Calculated properties

We ran r²SCAN on Al4 Cu1 Ir1 Ni2 in Pmm2 and found that its volume per atom is 12.5 Å3/atom.
We ran rSCAN on Mg2 S1 Se1 in Pmc2_1 and found that its volume per atom is 24.2 Å3/atom.
When Ru5CuGa4 in P4/mmm is calculated with PBEsol, the volume per atom is 13.3 Å3/atom.
We ran PBEsol on Br1 O4 Sc3 in P4/mmm and found that its volume per atom is 14.1 Å3/atom.
When Ag4 In1 Sb1 Sn2 in Pmm2 is calculated with r²SCAN+rVV10, the volume per atom is 21.6 Å3/atom.
We ran r²SCAN+rVV10+SOC on Hf1 Se2 Te2 Zr1 in P2/m (-1.5% uniaxial strain along [100]) and found that its volume per atom is 28.0 Å3/atom.
When Ta2Ru in C2/m is calculated with r²SCAN, the volume per atom is 16.5 Å3/atom.
When Pd6 Sb1 Ta1 in P4/mmm is calculated with TM, the volume per atom is 15.5 Å3/atom.
We ran PBEsol on gallium orthotantalate in Immm and found that its volume per atom is 10.9 Å3/atom.
We ran PET-OMat-S (machine-learned potential) on Al1 Ge2 Pd7 in I4/mmm and found that its volume per atom is 16.0 Å3/atom.
We ran MACE-MPA-0 (machine-learned potential) on Ge2 Hf1 O8 Si1 in C2/m (C2/m order with 67% unlike pairs) and found that its volume per atom is 9.9 Å3/atom.
When Ir3 Ti1 Y2 in P4/mmm is calculated with PET-MAD-S 1.6 (machine-learned potential), the volume per atom is 18.2 Å3/atom.
We ran PBEsol on Ag5 Mg4 Sc1 in P4/mmm and found that its volume per atom is 18.0 Å3/atom.
When In2HfSiO7 in Cm (+0.8% uniaxial strain along [001]) is calculated with HSE06, the volume per atom is 13.6 Å3/atom.
When Ag1 Cs4 Li3 Te8 Ti2 in C2 (-2% biaxial strain in the (001) plane) is calculated with PET-OMat-S (machine-learned potential), the volume per atom is 36.9 Å3/atom.
We ran PBEsol on Ti8MoWNi6 in I4/mmm and found that its volume per atom is 13.7 Å3/atom.